We ran ωB97M-V/SMD//B3LYP-D4 with no outer waters on [Y(C2H3O2)(H2O)6]²⁺(aq) (dodecahedral, singlet, ligand bound by 2 carboxyl O; ligand, in any protonation state: acetate) and found that its Y IAO atomic charge is 1.50 e, its intrinsic atomic orbital charge on the acetate ligand is -0.58 e, its mean net charge per inner-sphere water molecule in the intrinsic atomic orbital basis is 0.18 e and its max q_IAO(H) is 0.437 e.

We ran ωB97M-V/SMD//B3LYP-D4 with no outer waters on [Y(HO2)3(H2O)3] in water (roughly capped square antiprismatic, singlet, ligand bound by 3 O and 3 OH, protonated at coordinated O ×3; ligand, in any protonation state: peroxide) and found that its Y IAO atomic charge is 1.32 e, its average net charge per HO2 ligand from IAO population analysis is -0.60 e, its mean net charge per inner-sphere water molecule in the intrinsic atomic orbital basis is 0.16 e and its max q_IAO(H) is 0.432 e.

We ran ωB97M-V/SMD//B3LYP-D4 with no outer waters on [Y(C6H5O7)(H2O)5] in water (dodecahedral, singlet, ligand bound by 1 alcohol OH and 2 carboxyl O, protonated at coordinated alcohol O; ligand, in any protonation state: citrate) and found that its Y IAO atomic charge is 1.42 e, its intrinsic atomic orbital charge on the citrate ligand is -2.23 e, its mean net charge per inner-sphere water molecule in the intrinsic atomic orbital basis is 0.16 e and its max q_IAO(H) is 0.434 e.